Compound, Symmetry, System, lab value, Method, Remark, Result
Na2SnMoO6, R-3, -, -, PBEsol, doubtful, c-axis length 13.51 angstrom; mean bond length between the Sn site and its 6 nearest neighbours 2.052 angstrom
rutile titania, No. 136, +2% [100] uniaxial strain, "unstrained TiO2 (rutile, P42/mnm): a = 4.593, c = 2.961 Å, density 4.25 g/cm³ (synthetic)", PBEsol, -, c-axis length 2.935 angstrom; ρ 4.252 g/cc; average nearest-neighbour interatomic distance 1.944 angstrom; shortest center-to-vertex distance in the O coordination polyhedron 1.944 angstrom; longest center-to-vertex distance in the O coordination polyhedron 1.987 angstrom; average Poisson strain -0.773 %